DFT results

Task: estimate the hybrid DFT (HSE06) result for LiAsO3 (100) (#15) (outermost layer a half layer of Li, subsurface O, from the bulk band edges).
Answer: ionization energy 7.4 eV

Task: estimate the hybrid DFT (HSE06) result for ordered ZnSe0.8S0.2 (01-120) (#160) (outermost layer Zn5Se4S, subsurface Zn5Se4S, from the bulk band edges).
Answer: ionization energy 6.3 eV

Q: What does DFT (r2SCAN) give for ScGaB2O6 (01-12) (#148) (outermost layer BO, subsurface 2 O, from the bulk band edges)?
A: The ionization energy is 8.5 eV.

Q: What does DFT (r2SCAN) give for Rb4B9S9 (001) (#2) (outermost layer Rb, subsurface S, from the bulk band edges)?
A: The ionization energy is 4.3 eV.

Task: estimate the hybrid DFT (HSE06) result for K3H5P4O14 (100) (#15) (outermost layer a half layer of H, subsurface O, from the bulk band edges).
Answer: ionization energy 8.7 eV

Task: estimate the hybrid DFT (HSE06) result for the (001) surface of alpha-MnMoO4 (C2/m) (ending in O over Mo, from the bulk band edges).
Answer: ionization energy 7.6 eV

Task: estimate the hybrid DFT (HSE06) result for a (001)-oriented surface of euclase (BeAlSiO5H) (outermost layer H, subsurface a half layer of O, BeO (out of BeSiO2), a half layer of Al, SiO (out of BeSiO2), a half layer of O, O and H, from the bulk band edges).
Answer: ionization energy 7.8 eV

Task: estimate the r2SCAN+rVV10 result for GaLiBr4 (010) (#14) (outermost layer Li, subsurface Br, from the bulk band edges).
Answer: ionization energy 7.5 eV

Q: What does hybrid DFT (HSE06) give for ordered GeSe1.5S0.5 (40-1) (#8) (outermost layer Se, subsurface S, from the bulk band edges)?
A: The ionization energy is 6.6 eV.

Task: estimate the hybrid DFT (HSE06) result for BiMg3Sb (0001) (#156) (outermost layer a half layer of Mg, subsurface Sb, from the bulk band edges).
Answer: ionization energy 3.8 eV

Task: estimate the DFT (r2SCAN) result for the (210) surface of ZnO2 (Pa-3) (ending in half a plane of O over half a plane of Zn, half a plane of O and O, from the bulk band edges).
Answer: ionization energy 5.8 eV

Task: estimate the hybrid DFT (HSE06) result for TaTi3O8 (111) (#3) (outermost layer O, subsurface O and O, from the bulk band edges).
Answer: ionization energy 5.4 eV